Calculated properties

* Bi2Se2IBr in No. 6, ε_[001] = +2.4%, uniaxial: LDA volume 31.5 Å³ per atom
* zinc-blende CdTe in F-43m: PBEsol average lattice thermal conductivity at 300 K 6.633 W/(m·K), average lattice thermal conductivity of the isotopically pure crystal at 300 K 6.795 W/(m·K); vs observed: thermal conductivity = 0.06 W/(cm K) (298 K, approximate value)
* ferroelectric LiTaO3 in R3c, +3% uniaxial strain along [0001], other dimensions held: PET-OMat-S (machine-learned potential) lowest ω_opt(Γ) (< 0 if imaginary) 135.4 cm-1
* CaF2-type NiSi2, -2.25% isotropic strain within the (110) plane: optB86b-vdW lowest ω_opt(Γ) (< 0 if imaginary) 289.8 cm-1